DFT results

Q: What does r2SCAN+rVV10 give for a surface Si atom (bonded to 5 Si; 2.3 Å below the adsorbate-free surface's top heavy atom) beside reacted AlMe3 (split into C2H6Al (on Si) and CH3 (on Si)) on bare Si(111), with adatoms and rest atoms (2×2) (coverage 0.65 per nm²) (remark: the real surface's full reconstruction is left out; other products may be lower)?
A: The Si-Si bond length (min) is 2.28 Å and the max. Si-Si bond distance is 2.47 Å.